Computed values

Q: What does mBEEF give for a neutral vanadium antisite on the Co site in hexagonal VCoSi (vanadium cobalt silicide) (P-62m) (27-atom cell, from the pure elements) (remark: doubtful: it includes the strain energy of another functional's geometry)?
A: The formation energy is 0.48 eV.

Q: What does DFT (PBEsol) give for a neutral Al monovacancy (4-fold site) in monoclinic MgInAlO4 (magnesium indium aluminum oxide) (Cm) (28-atom cell, from the pure elements)?
A: The formation energy is 10.82 eV.